compound  system  functional  ¹¹B Fermi contact term A_iso [MHz]  ¹¹B anisotropic hyperfine constant b (A∥ = a + 2b) [MHz]  nuclear quadrupole coupling constant of ¹¹B [MHz]  integrated spin magnetization in the atom's Voronoi volume [electrons]
h-boron nitride  C–vacancy defect pair (C_N–V_N), at the measured lattice, charge +1, spin 1/2, about Cs symmetry, nucleus: B with 2 N at 1.40 to 1.41 Å, 2.85 Å from the atom with the most spin  DD-PBE0 on HSE06 geometries  -3.51  0.62  -4.06  -0.002